* otherwise H-passivated Si(001)-(2×1) surface, band of the antisymmetric Si-H stretch of SiH3 bonded to Ge (2 modes per cell) at the reacting site after the step SiH3Cl(g) → SiH3* + Cl* (at neighbouring atoms of two dimers in one row (bare Ge and bare Ge)), 2.4 nm² cell: rev-vdW-DF2 (remark: not checked against measurements; the product may have lower forms) IR intensity per cell from the dynamic dipole normal to the surface 7.7 km/mol
* the gas-phase dissociative electron attachment e⁻ + SiClBrI2 → SiBrI2 + Cl⁻: ωB97M-V//ωB97X-D3(BJ) (remark: not checked against measurements) reaction threshold energy from thermochemistry at 0 K 0.84 eV